## Ti2IrSi2 [P4/mbm]
r2SCAN meta-GGA results
cell parameter a: 6.103 Å
length of lattice vector c: 3.912 Å
mass per unit volume: 7.843 g cm⁻³
mean nearest-neighbour distance: 2.461 Å

## AlAs2In3P2 [C2]
r2SCAN meta-GGA results
cell parameter a: 13.14 Å
unit cell dimension b: 5.897 Å
length of lattice vector c: 5.895 Å
mass per unit volume: 4.736 g cm⁻³
mean nearest-neighbour distance: 2.470 Å
∠(a, c) of the conventional cell: 116.4 °

## Ag2BaSn3 [P6/mmm]
r2SCAN meta-GGA results
cell parameter a: 6.416 Å
length of lattice vector c: 4.551 Å
mass per unit volume: 7.258 g cm⁻³
mean nearest-neighbour distance: 3.062 Å

## MgCdZn2Se4 [I-42m]
r2SCAN meta-GGA results
cell parameter a: 5.823 Å
length of lattice vector c: 11.81 Å
mass per unit volume: 4.836 g cm⁻³
mean nearest-neighbour distance: 2.504 Å